Simulation summary

Formula, Symmetry, System, Functional, Remark, Result
amorphous In-Ga-Zn oxide (In:Ga:Zn = 1:3:2), -, "O atom (bonded to 1 In, 1 Ga and 1 Zn; 3.71 Å from the defect) at an O vacancy (charge 0; the missing O was bonded to 1 In, 2 Ga and 1 Zn; nearest metals In at 1.6 Å, Ga at 2.0 Å, Zn at 2.1 Å, Ga at 2.2 Å and Zn at 3.6 Å)", DFT-r2SCAN, such values missed their lab check; a learned potential made the glass, ¹⁷O quadrupolar coupling constant C_Q 4.06 MHz; quadrupolar asymmetry parameter η_Q 0.50
"a 5-atom Zn cluster on Si(100)-(2×1), with one H on each dimer atom", -, "lowest form found, unreacted with the surface", rev-vdW-DF2, the same calculation in r2SCAN+rVV10 missed its lab check; another search's cluster is lower in this method, binding energy per atom relative to isolated adatoms (positive = bound) 0.14 eV; detachment energy of one atom to an isolated adatom 0.37 eV; formation energy per atom with respect to bulk metal 0.81 eV; mean adsorption energy per atom relative to free atoms (positive = exothermic) 0.29 eV; energy cost of dividing into two surface-bound clusters with 3 and 2 atoms 0.32 eV
Ru, P6₃/mmc, "complex of an interstitial N atom and a substitutional P_Ru defect, 96-site supercell, 3.50 Å apart, sharing 1 host neighbour, N beside 6 Ru", DFT-r2SCAN, -, change in relaxation volume upon pair formation 0.1 Å3; maximum host-atom displacement 0.18 Å; net Bader charge of nitrogen -1.09 e; minimum N-Ru distance 1.98 Å; net Bader charge of phosphorus -0.33 e; minimum P-Ru distance 2.52 Å
unmodified aluminum (111), -, "ordered monolayer of the amine C4H11N (R-NH2 → RNH2*, R = butyl), 3.63 molecules per nm², 1 per cell", BEEF-vdW on rev-vdW-DF2 geometries, this kind of calculation missed its lab check; such changes were mostly too negative; a thicker slab binds a little more weakly, change in work function after coating (Δφ) -2.40 eV